First-principles data

When the appearance of Br⁺ from gaseous SbOBr under electron impact (co-products: SbO + 2 e⁻) is calculated with r²SCAN-D4//ωB97X-D3(BJ) (remark: not checked against measurements), the thermochemical threshold at 0 K is 14.79 eV.
We ran PBE0-D3(BJ)//ωB97X-D3(BJ) on the gas-phase dissociative electron attachment e⁻ + Ni(allyl)2 → Ni(allyl)⁻ + allyl (remark: not checked against measurements) and found that its thermochemical threshold at 0 K is 2.57 eV.